First-principles data

Crystal	Space group	System	Functional	Calculated band gap [eV]	lab value
Mn1 S2 Se2 V2	#12	spins up-up-down	HSE12s	0.0	-
In1 Lu1 Sn2	#129	+3% shear strain between [110] and [001]	HSE06	0.0	-
C2I4O2Pt2	C2/c	at 2 GPa	DD-r2SCANH	2.7	-
L12 FePd₃	-	at 5 GPa	HSE06	0.0	FePd3 (Pm-3m) at ambient pressure: band gap 0 eV (a metal, no gap)
BaCaMnO4	I4mm	-	MS-PBEl	1.1	-
Ga2 S1 Se1 Te1	#9	+4.5% shear strain between [010] and [001]	HSE06	2.7	-
Hf1 O8 Ti1 Zr2	#21	+3% biaxial strain in the (010) plane	GW (G₀W₀@r2SCAN)	4.5	-
Mo1 Ti2 V3	#166	-	HSE06	0.0	-
Mg2HfPb	P4/mmm	-	SCAN+rVV10	0.0	-
Fe1 O4 Sb1	#109	-	AM05	0.0	-
O4 Sc1 Y1	#8	+1% biaxial strain in the (001) plane, other dimensions held	DD-r2SCANH	6.1	-
K2MoO4	Fd-3m	on the lattice of Ag2MoO4	HSE06	6.5	-